DFT results

compound	system	theory	remark	shortest Ru–Ru bond length [Å]	maximum bond distance r_max(Ru–Ru) [Å]	r(Ru_surf–O_ads) [Å]
bare Ru(0001)	surface Ru atom (bonded to 9 Ru, and to O of the adsorbate; level with the adsorbate-free surface's top heavy atom) beside intact adsorbed MeCHO, coverage 0.99 per nm²	r2SCAN+rVV10	at best metastable, as a reacted form is lower	2.59	2.74	2.14